{"compound": "MgAg2TeSe4", "space_group": "Cmmm", "method": "SCAN+rVV10", "remark": "doubtful: it includes the strain energy of another functional's geometry", "ΔE relative to the Imma ordered structure (46% unlike pairs) [meV atom⁻¹]": 129.5}